First-principles data

r2SCAN meta-GGA run on hexagonal InLaCa (10-10) (P63/mmc, No. 194) finished: surface energy = 1.0 J/m²
r2SCAN meta-GGA run on orthorhombic ZnPtCa (011) (Cmcm, No. 63) finished: surface energy = 1.0 J/m²